* Al4NAs2P (R3m, rhombohedral): MS-B86bl formation energy -0.47 eV per atom
* zinc-blende AlP (F-43m), +1% uniaxial strain along [110]: rSCAN calculated smallest direct gap 3.799 eV [measured: unstrained AlP (F-43m): smallest direct gap = 3.6 eV (298 K)]
* L12 TaRh3, uniaxial [110] strain of -3.6%: r2SCAN+SOC density of states within about 0.2 eV of the Fermi level 0.487 states/eV per atom, mean Fermi velocity 5.581 10⁵ m/s, energy relative to the unstrained cell 29.31 meV/atom, uniaxial stress, positive in tension -18.87 GPa
* MoN (P63/mmc, hexagonal), uniaxial [0001] strain of -0.75%: LDA density of states within about 0.2 eV of the Fermi level 0.372 states/eV per atom, energy relative to the unstrained cell 1.321 meV/atom, uniaxial stress, positive in tension -5.695 GPa
* Rb2K3NaF6 (C2): r²SCAN highest zone-centre vibration of the computed cell 339.3 cm⁻¹
* MnNiPdO6 (P312, trigonal): PBEsol+SOC net magnetic moment 0.33 μB per atom
* VGe3S8 (Immm): PBEsol (remark: not the ground state; doubtful) formation energy -0.28 eV per atom
* WTiC2 (Amm2, orthorhombic): r²SCAN density of states within about 0.2 eV of the Fermi level 0.397 states/eV per atom